surface step CH3OH* + Cl* → CH3O* + HCl* on an Ru(0001) slab carrying 5.9 preadsorbed Cl atoms per nm², cell cross-section 1.02 nm^2; rev-vdW-DF2 (remark: the saddle has no imaginary mode on a rigid slab; the barrier may be too low, as DFT didn't follow the whole path; DFT didn't follow the whole path; the saddle is mainly another motion than the bond's breaking); O-H distance in the transition state (breaking bond) 1.06 Å; H-Cl distance in the transition state (forming bond) 1.76 Å; net Bader charge on the adsorbate in the transition state -0.54 e; zero-point correction to the forward barrier -0.07 eV